First-principles data

Calculations on Ba2HfO2S2 in I4/mmm with HSE yield a computed Eg of 3.63 eV.

With HSE, we obtain for NaCa2TiCl8 in P2/m a computed Eg of 2.88 eV.

Calculations on Y2HfS5 in Pnma with HSE yield a computed Eg of 2.05 eV.

Calculations on Ca2YAgTe4 in P2/m with HSE yield a computed Eg of 1.13 eV.